Simulation summary

With r2SCAN+rVV10, we obtain for a neutral vacant Zr site (next to 1 Hf, 12 Zn and 3 Zr) in HfZr2NbZn8 [Cm, monoclinic] (relative to the pure elements, supercell of 36 atoms) a defect formation enthalpy ΔH_f of 1.79 eV.
With LDA, we obtain for a neutral vacant Pb site (next to 2 S and 4 Se) in Pb7S3Se4 [C2/m, monoclinic] (relative to the pure elements, supercell of 28 atoms) a defect formation enthalpy ΔH_f of 2.02 eV.